DFT results

Within PBEsol+DMFT, Ru$_{4}$SiGe [Pmn2$_{1}$] is found to have a long-time d-shell moment in the paramagnet (maximum over sites) of 0.134 μ_B, a largest instantaneous d-shell magnetic moment of 1.522 μ_B and a quasi-particle mass in units of the bare band mass of 1.197.
Within DFT (PBEsol), CaZn [Cmcm] (under +2.4% shear between [100] and [010]) is found to have a density of electronic states g(E) within roughly 0.2 eV on either side of the Fermi level of 0.813 states/eV per atom, an energy relative to the unstrained structure of 0.840 meV per atom and a shear component of the stress tensor of 0.434 GPa.